hexagonal YPd6Sb4 (P-6m2, no. 187) by r2SCAN+D3(BJ) → density of states within about 0.4 eV of the Fermi energy 0.423 states/eV per atom
tetragonal NbIr4Al5 (P4/mmm, no. 123), Sn at the Al position (site 3 of 3), 1 in 20 by OFR2 → density of states within about 0.4 eV of the Fermi energy 0.314 states/eV per atom
2H-TaSe2, Sb at the Ta position, 1 in 8 by DFT-r2SCAN (remark: doubtful: the cells may differ in a second way, such as a distortion that only some of them made, so their differences needn't come from the stated change) → density of states within about 0.4 eV of the Fermi energy 0.512 states/eV per atom
Pt4Au5 (I4/mmm), neutral Au vacancy (next to 6 Au and 6 Pt), 27-atom cell by SG4 → density of states within about 0.4 eV of the Fermi energy 0.908 states/eV per atom